DFT (r2SCAN) predicts that Na2CdCl4 in Pbam has a D_calc of 3.02 g/cm3, an energy relative to competing phases of 5 meV/atom and a cohesion energy of 2.99 eV atom⁻¹. r2SCAN+U+rVV10 gives LiTl2VCl6 in P-3m1 a D_calc of 4.71 g/cm3 and an energy relative to competing phases of -6 meV/atom. r2SCAN+U predicts that La3Mn2Sb3O14 in R-3m has a D_calc of 6.29 g/cm3 and an energy relative to competing phases of -37 meV/atom. DFT (r2SCAN) predicts that Na2GeIrO6 in P21/c has a D_calc of 6.60 g/cm3, an energy relative to competing phases of 88 meV/atom and a cohesion energy of 4.39 eV atom⁻¹. DFT (r2SCAN) predicts that MnPdHg8 in Pm-3m has a D_calc of 11.61 g/cm3, a cohesion energy of 1.16 eV atom⁻¹ and a total DOS at the Fermi energy of 0.28 per eV per atom. hybrid DFT (HSE06) gives KHoW2O8 in C2/c a D_calc of 7.38 g/cm3 and an energy relative to competing phases of -12 meV/atom. r2SCAN+rVV10 predicts that Tl2C15F2 in P321 has a D_calc of 4.47 g/cm3, an energy relative to competing phases of 18 meV/atom, a cohesion energy of 6.81 eV atom⁻¹ and a total DOS at the Fermi energy of 0.01 per eV per atom. r2SCAN+rVV10 gives PdI2Br in C2 a D_calc of 5.96 g/cm3, an energy relative to competing phases of 24 meV/atom and a cohesion energy of 2.45 eV atom⁻¹. DFT (r2SCAN) gives LiCrSe2 in R-3m a D_calc of 4.85 g/cm3, an energy relative to competing phases of 18 meV/atom and a cohesion energy of 3.63 eV atom⁻¹. DFT-PBEsol predicts that BaPdP2 in Cmcm has a D_calc of 4.57 g/cm3 and a total DOS at the Fermi energy of 0.52 per eV per atom. r2SCAN+U+rVV10 predicts that KMnO2 in Cmcm has a D_calc of 4.10 g/cm3. DFT (r2SCAN) gives A15 V3Ir in Pm-3n a D_calc of 10.65 g/cm3, a cohesion energy of 5.85 eV atom⁻¹ and a total DOS at the Fermi energy of 0.45 per eV per atom. DFT-PBE predicts that YPdPb in F-43m has a D_calc of 8.72 g/cm3, a cohesion energy of 4.30 eV atom⁻¹ and a total DOS at the Fermi energy of 1.13 per eV per atom. DFT (r2SCAN) gives Sc2NiIr5B2 in P4/mbm a D_calc of 14.36 g/cm3, a cohesion energy of 6.82 eV atom⁻¹ and a total DOS at the Fermi energy of 0.38 per eV per atom. DFT (r2SCAN) gives ZrOs2Si2 in I4/mmm a D_calc of 11.13 g/cm3, a cohesion energy of 6.88 eV atom⁻¹ and a total DOS at the Fermi energy of 0.36 per eV per atom. DFT (r2SCAN) gives GaAlGe2Te2 in P-3m1 a D_calc of 4.75 g/cm3, an energy relative to competing phases of 5 meV/atom and a cohesion energy of 3.44 eV atom⁻¹. DFT-PBE predicts that rock-salt YAs in Fm-3m has a D_calc of 5.51 g/cm3, an energy relative to competing phases of -374 meV/atom, a cohesion energy of 5.15 eV atom⁻¹ and a total DOS at the Fermi energy of 0.11 per eV per atom. In the lab, it shows a density of 5.59 g/cm³ (cubic) and a cohesive energy of 1043 kJ/mol (heats of formation). DFT (r2SCAN) gives LaSbF8 in Cccm a D_calc of 3.85 g/cm3, an energy relative to competing phases of 18 meV/atom and a cohesion energy of 4.59 eV atom⁻¹. DFT (r2SCAN) gives RbNaCrO4 in Cc a D_calc of 2.88 g/cm3, an energy relative to competing phases of 28 meV/atom and a cohesion energy of 4.46 eV atom⁻¹. r2SCAN+rVV10 predicts that LiLuS2 in R-3m has a D_calc of 5.35 g/cm3, an energy relative to competing phases of -82 meV/atom and a cohesion energy of 5.20 eV atom⁻¹. DFT (r2SCAN) predicts that Hf3Nb2Ge3 in P63/mcm has a D_calc of 10.76 g/cm3, a cohesion energy of 6.18 eV atom⁻¹ and a total DOS at the Fermi energy of 0.54 per eV per atom. DFT (r2SCAN) gives Cs2HfF6 in P63mc a D_calc of 5.03 g/cm3, an energy relative to competing phases of 14 meV/atom and a cohesion energy of 5.15 eV atom⁻¹. r2SCAN+D4 predicts that ε-Bi2O3 has a D_calc of 8.80 g/cm3 and an energy relative to competing phases of 12 meV/atom. Experimentally, Bi2O3 (α (bismite), P21/c) has a density of 9.371 g/cm³ (298 K, X-ray density). DFT-PBE gives UCu2Sn in P63/mmc a D_calc of 10.59 g/cm3, an energy relative to competing phases of 31 meV/atom, a cohesion energy of 4.14 eV atom⁻¹ and a total DOS at the Fermi energy of 1.51 per eV per atom. As measured, UCu2Sn (P63/mmc) has a density of 10.72 g/cm³ (hexagonal).